Simulation summary

Al2IrO6 (P-31m)
functional: HSE06
calculated minimum direct band gap: 0.80 eV

GeS5V2 (#166)
functional: r²SCAN+rVV10
calculated minimum direct band gap: 0.16 eV

Li2FeO3 (C2/m)
functional: HSE06
calculated minimum direct band gap: 2.64 eV
mass per unit volume: 3.81 g/cm³
decomposition energy (negative if stable): 15 meV atom⁻¹

Sr2RhO5 (Pnma)
functional: HSE06
calculated minimum direct band gap: 1.59 eV

K2NaScO3 (Cmme)
functional: HSE06
calculated minimum direct band gap: 4.35 eV

Co4Ge4MgMo3 (#121)
functional: HSE06
calculated minimum direct band gap: 1.11 eV

I6NaVW (#84)
functional: HSE06
calculated minimum direct band gap: 2.55 eV
mass per unit volume: 5.12 g/cm³
decomposition energy (negative if stable): 133 meV atom⁻¹

O5Sn2V (#7)
functional: r²SCAN+U+rVV10
calculated minimum direct band gap: 0.29 eV

Ca2S4Zr (#62)
functional: HSE06
calculated minimum direct band gap: 1.55 eV

AsLi7O2 (#227)
functional: HSE06
calculated minimum direct band gap: 3.33 eV
calculated Eg (with SOC): 3.12 eV

AgMgCdInTe4 (I-4)
functional: HSE06
calculated minimum direct band gap: 1.56 eV

RhS4V (#62)
functional: HSE06+D3
calculated minimum direct band gap: 1.33 eV
mass per unit volume: 4.91 g/cm³